| crystal | symmetry | theory | S-wave velocity of the polycrystalline material [km s⁻¹] | Debye temperature from elastic constants [K] |
|---|---|---|---|---|
| Mg2SiTeSe3 | Cm, No. 8 | PBEsol | 1.660 | 182.2 |